DFT results

Compound	Symmetry	Case	Method	Remark	Result
Sc vacancy on Al/Sc-terminated C15 Al2Sc(110)	-	most stable bulk-truncated termination	DFT-PBEsol	not checked against measurements; this ideal face wouldn't be stable in equilibrium	effective formation energy (stoichiometric bulk reference, 300 °C) 0.55 eV
the reaction Ti(C2H5)CpCl2* → Ti(C2H4)CpCl2* + H* on Al-terminated Al3Ti(110)	-	-	rev-vdW-DF2	this method puts whole depositions too far uphill; a bond is so stretched that an adsorbate may be little more than its pieces	reaction energy at infinite separation of the adsorbed species 0.46 eV
GaP	F4̄3m, no. 216	substitutional Zn on the Ga site at the Ga-core 90° Shockley partial, Burgers vector 1/6⟨112⟩, line along ⟨110⟩, glide plane (111), core structure: glide set, with the double-period reconstruction, one defect per 15.4 Å of line	DFT-r2SCAN	-	Zn nearest-neighbour distance at the dislocation core (q = +1) 2.27 angstrom; Loewdin partial charge of the zinc atom at the dislocation core, for overall defect charge +1 1.24 e; distance of the lowest-energy site from the dislocation core centre, charge state +1 3.3 angstrom; excess Voronoi volume of its most stable site in the clean dislocation core, for charge state +1 5.8 %
unsupported monoclinic θ-Al₂O₃(100) film (C2/m, 6 cation layers)	-	Miller indices referred to a 11.8 × 2.9 × 5.6 Å cell, 2×1 surface cell, 3 H₂O adsorbed per 33 Å² cell on each surface	PBEsol on r²SCAN+rVV10 geometries	not checked against measurements	ΔE vs. bulk α phase (R3̄c) + free H₂O at 0 K 23.7 meV per cation; energy of the crystal that it was cut from relative to the bulk α (corundum, R-3c) phase 94.7 meV per cation
methylated a-SiO₂ (SiOCH model) with 2.8 Si-CH₃ and 1.4 OH per nm²	-	reaction O-H* + RuO4 → O-RuO3(OH)*, simulation cell cross-section 1.45 nm²	r²SCAN+rVV10	this method missed its lab check on barriers; a lower, reacted state exists; one patch of a glass that a learned potential made; the slab may have a lower form	energy barrier with respect to the adsorbed state 1.34 eV
monoclinic (P21/c) ZrO2 with uncompensated vacancies on 1.56% of the O sites	-	clamped to the polar phase's (111) plane at 0% biaxial strain, in its own lowest orientation, Zr32O63 cell	r²SCAN+rVV10	the monoclinic phase is strongly distorted	Z*(Zr), mean 5.31 e; Z*(O), mean -2.70 e
MgO:Be (rock salt, 1 Be_Mg in 16 f.u.)	-	(001) film, biaxial ε∥ = -1%, SG Cm, pc axes a ≤ b	r²SCAN+rVV10	not checked against measurements	unit-cell dimension a 4.133 angstrom; cell length b 4.133 angstrom; length of lattice vector c 4.201 angstrom; Vf.u. 17.94 Å^3; largest cell-angle deviation Δθ_max from 90° 0.2 deg
0.25 ML O(hcp)/Ru(0001)-(2×2)	-	surface Ru atom (bonded to H and 9 Ru; 1.2 Å below the adsorbate-free surface's top heavy atom; one of 2 alike) beside reacted GaEt3 (split into C4H10Ga (on Ru) and C2H5 (on Ru)), adsorption density 0.99 nm⁻²	r²SCAN ΔSCF on r²SCAN+rVV10 geometries	its lab check passed, but had no case like this; other products may be lower	Ru 3d5/2 core-electron binding energy (CEBE) from EF on a scale anchored to one measured line 279.57 eV; Ru 3d5/2 core-level shift with respect to the substrate line -0.42 eV; initial-state contribution to the Ru 3d5/2 core-level shift relative to the substrate peak -0.38 eV; Ru 3d5/2 XPS shift due to final-state effects, measured from the substrate's own peak -0.04 eV
rearranged form of hydroxylated hexagonal La2O3(0001), with OH, after replacing 0.8 OH per nm² by F	-	reaction OH(surface) + HF(g) → F(surface) + H2O(g), 1.20 nm² cell	HSE06//r²SCAN+rVV10	not checked against measurements	mean ΔE_rxn from zero up to this coverage -0.96 eV
Si3N4 on GaN(1-100)	-	N atom (bonded to 3 Si at 1.72 to 1.80 Å; 1.1 Å into the amorphous Si3N4 from the interface) in a stack	HSE06 ΔSCF	atoms' shifts narrowly missed their lab check; one small model of the interface; includes this model's interface dipole	nitrogen 1s binding energy minus its average over the interior of the GaN -0.84 eV
glassy InGaZnO₄	-	O atom (bonded to 3 In and 1 Ga; 2.63 Å from the defect) at an O vacancy holding one H (charge -1; as H on metal; the missing O was bonded to 1 In, 1 Ga and 1 Zn; nearest metals In at 1.8 Å, Zn at 1.9 Å, Ga at 2.1 Å, In at 2.7 Å and In at 3.5 Å)	HSE06 on r²SCAN geometries	such values missed their lab check; a learned potential made the glass; it may ionize in a larger cell; metals trap two of the electrons, and in HSE06 such forms are almost never as stable as charge +1	¹⁷O quadrupolar coupling constant C_Q 3.11 MHz
gas-phase reaction SiCl3(CH2CH2CH3) + Si(O)(OSiH3)3 → SiCl3(CHCH2CH3) + Si(OH)(OSiH3)3	-	second reactant: a molecular model of a non-bridging oxygen, which is an Si-O radical; surface modeled: silica	r²SCAN-D4//ωB97X-D3(BJ)	not checked against measurements	enthalpy change of the reaction at 298 K -101.9 kJ/mol
CH₃CH₂C(O)CHCHCHCHCH* + O* -> CH₃CH₂C(O)CHCHCCHCH* + OH* on Mo (110)	-	-	RPBE//rev-vdW-DF2	not checked against measurements	reaction energy at infinite separation of the adsorbed species 0.72 eV
rutile TiO₂	P4₂/mnm, no. 136	point defect Cu_Ti, charge +2, spin 5/2, about C1 symmetry, nucleus: O with 2 Ti at 1.89 to 1.99 Å and 1 Cu at 1.96 Å, 1.96 Å from the atom with the most spin, mean of 2 alike	r²SCAN on HSE06 geometries	a lower, rearranged state exists; in a test radical the isotropic part was over 25% off the all-electron value	¹⁷O Fermi contact term -15.9 MHz; oxygen-17 anisotropic hyperfine constant b, defined by A∥ = a + 2b -4.63 MHz
bare Co(0001)	-	ordered monolayer of the phosphonic acid C8H19O3P (R-PO(OH)2 → RPO3H* + ½ H2, R = octyl), 3.81 molecules per nm², 1 per cell	rev-vdW-DF2	this kind of calculation missed its lab check	molecular layer thickness, taken as the vertical distance from the uncoated surface's top atom to the layer's top atom, H not counted 9.7 angstrom
SiMe3Cl adsorbed on β-Si3N4(0001) with 6.0 F and 6.0 NH per nm²	-	coverage 0.67 per nm², intact	r²SCAN+rVV10	-	net atoms-in-molecules (Bader) charge on the adsorbate 0.04 e; VL shift upon adsorption -0.46 eV
Sc replacing Al at the coincidence interface between Al₃Sc(111) and Ru(0001)	-	substituting for Al 1.1 Å from the interface plane, one antisite atom per 0.87 nm², matched at 3:13 surface cells, rotated by 16.1°, Ru strained by 2.7% and 2.7%	DFT-r2SCAN	not checked against measurements; an idealized interface, with no sites tried inside the Ru	segregation energy from substitutional solution in the Al₃Sc bulk (negative when the solute is bound) -0.60 eV
diamond cubic Si	Fd3̄m, no. 227	Zn_Si-Liᵢ associate, global-minimum configuration found for each charge state	DFT-r2SCAN	-	lowest principal elastic dipole moment at charge 0 (positive sign: defect expands the lattice) -0.7 eV; intermediate eigenvalue of the elastic dipole tensor in charge state 0 (positive for lattice expansion) 6.3 eV; P1 in the 0 charge state (elastic dipole principal values ordered P1 ≥ P2 ≥ P3, positive for dilatation of the crystal) 7.5 eV
4H-SiC	-	point defect Co_Si, 4H polytype, charge -2, spin 3/2, on the hexagonal site of Si, about C3v symmetry, nucleus: C with 3 Si at 1.82 to 1.83 Å and 1 Co at 2.02 Å, 2.02 Å from the atom with the most spin, mean of 3 alike	DFT-HSE06	-	carbon-13 contact hyperfine coupling -0.52 MHz; b(¹³C) (where A∥ = a + 2b) 1.96 MHz; spin density integrated over the atom's Voronoi cell 0.052 electrons; integrated p spin density inside the atomic PAW sphere 0.016 electrons
dangling bond of Ge3≡Ge• type near the Ge(001)/Al₂O₃ interface	-	0.6 Å into the Ge from interface 2, the lower (001) face of Ge against Al2O3, total charge 0, reaction: Ge• + H2O → Ge-OH + H	LC-ωPBE	one path at one site in one model; the bonds that change differ from those named; the released atom ends up bonded, not free; not checked against measurements	energy of the initial state with respect to the neutral dangling bond plus free H₂O -0.20 eV; apparent activation energy relative to the separated neutral dangling bond and gas-phase H₂O 0.01 eV
gas-phase dissociation Zn(iPr)2 → Zn(iPr) + iPr	-	-	PBE0-D3(BJ)//ωB97X-D3(BJ)	not checked against measurements	bond cleavage energy at 0 K 2.35 eV
Au₂Lu₅Te₂	Cmce, no. 64	relaxed using the r2SCAN functional, b the shortest axis and a the longest	r²SCAN + Boltzmann transport with a constant mean free path	this method missed its lab check; without dispersion, so weakly bound layers or chains may lie too far apart; so anisotropic that a polycrystal's value can lie far from the mean	apparent carrier conc. n_Hall at 295 K (from magnitude of avg. RH) 2.28 ×10²² cm⁻³; Hall mobility per nm of mean free path at 295 K 0.763 cm2/V·s
N on O's site with added H near the interface of amorphous Al2O3 on bixbyite In2O3(001)	-	0.1 Å into the bixbyite In2O3 from interface 1	HISS	one site in one model; a metastable level in HSE06; the passivant doesn't stay bonded at the defect; the same calculation in HSE06 missed its lab check	+1/0 ionization level above the VBM of bixbyite In₂O₃ 1.31 eV
the aqueous cleavage of the Si-Si bond of Si(OH)3-SiH2OH (a cluster model of silicon) by OH⁻	-	3 further explicit waters, etchant at 1 mol/L, associative path	r²SCAN-D4/SMD//B3LYP-D4	this method missed its lab check	free energy of the product complex with respect to the isolated reactants at 25 °C -162.8 kJ/mol